First-principles data

HSE06 predicts that a Niᵢ center in bixbyite Sc₂O₃ (remark: a lower state may be missing; this method missed its lab check on levels) has a zero phonon line (hole capture at charge +1) of 3.24 eV, a relaxation energy (hole capture at charge +1) of 1.29 eV, a mean phonon energy (hole capture at charge +1) of 65 meV, a lower bound on the Huang Rhys factor (hole capture at charge +1) of 19.9, a classical barrier to nonradiative capture (hole capture at charge +1) of 0.74 eV and an emission peak if radiative (hole capture at charge +1) of 1.95 eV.

harmonic transition-state theory on RPBE//rev-vdW-DF2 predicts that the reaction Hf(N(CH3)2)3(NH)* → Hf(N(CH3)2)3* + NH* on Hf/N-terminated HfN(100) has a log10 of the forward rate constant in s⁻¹ (200 °C) of -10.6, a log10 of the forward rate constant in s⁻¹ (300 °C) of -6.6, a log10 of the forward rate constant in s⁻¹ (400 °C) of -3.8 and a log10 of the backward rate constant in s⁻¹ (300 °C, per site at unit coverages) of 7.4.

r2SCAN-D4/SMD//B3LYP-D4 predicts that the aqueous cleavage of the Si-O bond of Si(OH)F2-OH by HF with HCl (3 further explicit waters, etchant at 1 mol/L, its parts already together, associative path) (remark: this method missed its lab check) has a Gibbs energy of the reactant complex relative to the separated reactants (25 °C) of 11.1 kJ/mol, a Gibbs energy of the first transition state relative to the separated reactants (Si-F forms and H transfer, 25 °C) of 37.4 kJ/mol, a Gibbs energy of the first intermediate relative to the separated reactants (adduct, 25 °C) of 12.0 kJ/mol, a Gibbs energy of the second transition state relative to the separated reactants (H transfer, 25 °C) of 23.0 kJ/mol, a Gibbs energy of the second intermediate relative to the separated reactants (adduct, 25 °C) of 6.3 kJ/mol and a Gibbs energy of the third transition state relative to the separated reactants (Si-O breaks, 25 °C) of 20.2 kJ/mol.

r2SCAN predicts that an O atom (bonded to 2 In and 2 Zn; 3.65 Å from the defect) at an O vacancy with one H 3.4 Å away (charge -1; as H on metal; the missing O was bonded to 4 Zn; the metals nearest to the vacant site are In at 1.8 Å, Zn at 1.9 Å, Zn at 1.9 Å, Zn at 2.7 Å and Zn at 3.1 Å) in amorphous In-Zn oxide (In:Zn = 1:3) (remark: such values missed their lab check; a learned potential made the glass; it may ionize in a larger cell; metals trap two of the electrons, and in HSE06 such forms are almost never as stable as charge +1; the sign means little, as η is near 1) has a quadrupole coupling C_Q of ¹⁷O of 1.67 MHz and a field-gradient asymmetry η of 0.97.

PBEsol on r2SCAN geometries predicts that a Be_Ti center in titanium silicide Ti₅Si₃ [#193] (the lowest of the inequivalent sites) (remark: not checked against measurements) has a solution energy (against bulk Be and bulk Ti) of 1.75 eV.

r2SCAN predicts that an O atom (neighbours Ga at 1.91 Å (which has 3 O), Zn at 2.00 Å (4 O), Zn at 2.00 Å (4 O), Zn at 2.17 Å (4 O); 2.48 Å from the defect) at an O vacancy (charge 0; the missing O was bonded to 1 Ga and 3 Zn; nearest metals Ga at 1.4 Å, Zn at 1.7 Å, Zn at 2.0 Å, Zn at 2.3 Å and Zn at 3.4 Å) in amorphous Ga-Zn-O with Ga:Zn = 1:5 (remark: such values missed their lab check; a learned potential made the glass) has a quadrupole coupling C_Q of ¹⁷O of -3.23 MHz and a field-gradient asymmetry η of 0.69.

r2SCAN+rVV10 gives the etch step CCl4(g) → CCl3 (on 1 Ru) + Cl (on 1 Ru), where the CCl3 is held only through its Cl, with no bond from its C to the surface (CCl4 breaking its C-Cl bond) on bare RuAl(110) (1.00 nm² cell) (remark: not checked against measurements; its electronic state is in doubt; r2SCAN+rVV10's magnetism here may be an artefact) an energy of the same dissociation (from the separated reactants to its lowest product found, which may be bonded otherwise than in the equation) of -3.01 eV.

HSE06 predicts that the Hᵢ–Hf_Al center in aluminum nitride AlN (charge -1, spin 1/2, about C1 symmetry, nucleus: Al with 4 N at 1.88 to 1.90 Å, 3.2 Å from the atom with the most spin) (remark: the isotropic part lacks core polarization) has a principal ²⁷Al hyperfine value (smallest in size) of 25.5 MHz, a principal ²⁷Al hyperfine value (middle in size) of 25.6 MHz and a principal ²⁷Al hyperfine value (largest in size) of 29.0 MHz.

r2SCAN predicts that a Zn atom (bonded to 4 O; 3.98 Å from the defect) at an O vacancy holding one H (charge -1; as H on metal; the missing O was bonded to 1 Ga and 3 Zn; nearest metals Zn at 1.9 Å, Zn at 2.0 Å, Ga at 2.1 Å, Zn at 2.7 Å and Ga at 2.8 Å) in amorphous oxide with a metal composition of In:Ga:Zn = 1:3:6 (remark: such values missed their lab check; a learned potential made the glass; metals trap two of the electrons, and in HSE06 such forms are almost never as stable as charge +1) has a quadrupole coupling C_Q of ⁶⁷Zn of -15.1 MHz and a field-gradient asymmetry η of 0.52.

HISS gives an In vacancy near the Al₂O₃/cation-terminated In₀.₅Ga₀.₅As(001) interface (9.3 Å into the In0.5Ga0.5As from interface 2, the lower cation-terminated (001) face of In0.5Ga0.5As against Al2O3, at a site bonded to 4 As) (remark: one site in one model; a metastable level in HSE06; the defect moves or rebonds away from this site; not converged with the cell's size; the same calculation in HSE06 missed its lab check) a transition level above valence band of In0.5Ga0.5As (0/-1) of 0.19 eV.

RPBE//rev-vdW-DF2 gives the reaction Pt(CH3)3(Cp)* → Pt(CH3)3* + (Cp)* on Si-terminated PtSi(011) (axes b < a < c) precovered with 3.8 CH3 per nm² (1.58 nm² cell) (remark: the barrier may be too high, as the path starts above the reactants' lowest state; the saddle has no imaginary mode on a rigid slab; further bonds break past the saddle) an energy of the transition state relative to the gas-phase reactant of 1.64 eV.

binary-encounter-Bethe (BEB) theory on G0W0 levels//ωB97X-D3(BJ) gives gaseous SiCl3(Me-amd) (name: trichloro(N,N'-dimethylacetamidinato)silane) (remark: this method missed its lab check) a peak total electron-impact ionization cross section of 28.4 Å².

HSE06-D3(BJ)//r2SCAN+rVV10 gives the reaction O-H* + O-Zr(NEtMe)3* → (O)2Zr(NEtMe)2* + HNEtMe (later ligand exchange; following O-H* + Zr(NEtMe)4 → O-Zr(NEtMe)3* + HNEtMe; the grafted Zr is bonded to one O and one OH of the surface) on hydroxylated hexagonal La₂O₃(0001) surface with 10.0 OH/nm² (1.20 nm² cell) (remark: r2SCAN+rVV10 missed its lab check on barriers) an activation barrier of 0.26 eV, a reverse barrier (from the adsorbed products) of 0.73 eV and an overall barrier (largest rise from any state to a later one, desorption included) of 0.82 eV.

G0W0@ωB97X-D3(BJ)//ωB97X-D3(BJ) predicts that gaseous BMe(NH2) (name: amido(methyl)boron) (remark: not checked against measurements) has a binding energy of occupied level 7 (counted from the highest, with levels of like energy grouped) of 17.3 eV, a binding energy of occupied level 8 (counted from the highest, with levels of like energy grouped) of 17.6 eV, a binding energy of occupied level 9 (counted from the highest, with levels of like energy grouped) of 17.6 eV, a binding energy of occupied level 10 (counted from the highest, with levels of like energy grouped) of 22.6 eV and a binding energy of occupied level 11 (counted from the highest, with levels of like energy grouped) of 27.6 eV.

DD-r2SCAN predicts that a Co_Zn center in cubic ZnS (in its lowest form at each charge) (remark: not checked against measurements) has an isotropic principal value of the elastic dipole (positive if it expands the crystal) (charge 0) of -0.3 eV.

r2SCAN gives B at the Au Σ11 (113) symmetric tilt GB with [11̄0] tilt axis (fcc) (one solute atom per 0.71 nm²) (remark: not checked against measurements) a free-surface segregation energy from an interstitial site in bulk Au (negative if bound) (solute at its most stable site on either fracture surface) of -0.95 eV.